Simulation summary

| Formula | Space group | Method | Computed Eg (direct) [eV] |
|---|---|---|---|
| Al1 N4 Y3 | R3m | HISS | 3.773 |